Simulation summary

Task: estimate the r²SCAN result for the (010) face of orthorhombic CdMg4Se5 [#36].
Answer: surface energy per unit area 0.46 J/m^2

Task: estimate the r²SCAN result for the (130) face of orthorhombic AlZr3C [#63].
Answer: surface energy per unit area 1.86 J/m^2

Q: What does r²SCAN give for the (10-11) surface of Ta5Si3N [P63/mcm]?
A: The surface energy per unit area is 2.30 J/m^2.

Q: What does r²SCAN give for the (210) face of monoclinic Fe4GeAs3 [#6]?
A: The surface energy per unit area is 1.07 J/m^2.

Task: estimate the r2SCAN+rVV10 result for the (10-2) face of monoclinic HfSe2S [#11].
Answer: surface energy per unit area 0.29 J/m^2

Task: estimate the r²SCAN result for the (11-5) face of monoclinic SbSe2 [#12].
Answer: surface energy per unit area 0.26 J/m^2

Q: What does r2SCAN+D4 give for the (0001) face of rhombohedral bismuth(III) sulfide [#166]?
A: The surface energy per unit area is 0.12 J/m^2.

Task: estimate the r²SCAN result for the (110) surface of Co3Al2Si [P4/mmm].
Answer: surface energy per unit area 2.07 J/m^2

Q: What does r²SCAN give for the (11-20) face of rhombohedral MgBa3Si8 [#155]?
A: The surface energy per unit area is 0.65 J/m^2.

Q: What does r2SCAN+U+rVV10 give for the (10-12) face of hexagonal Mn3Ni2O8 [#186] (remark: may be polar)?
A: The surface energy per unit area is 1.51 J/m^2.

Task: estimate the r²SCAN result for the (152) face of orthorhombic Hg2Mg3Se5 [#44].
Answer: surface energy per unit area 0.39 J/m^2

Q: What does r²SCAN give for the (11-20) surface of Hf5Sn3B [P63/mcm]?
A: The surface energy per unit area is 1.58 J/m^2.

Q: What does r²SCAN give for the (100) surface of Ca5Rh2 [C2/c]?
A: The surface energy per unit area is 0.64 J/m^2.

Task: estimate the r²SCAN result for the (11-20) face of rhombohedral indium gallium zinc oxide [#160].
Answer: surface energy per unit area 1.25 J/m^2

Q: What does r²SCAN give for the (061) surface of Th3In2C [Cmmm]?
A: The surface energy per unit area is 1.08 J/m^2.

Q: What does r²SCAN give for the (101) surface of RbTaS5 [P21/c]?
A: The surface energy per unit area is 0.17 J/m^2.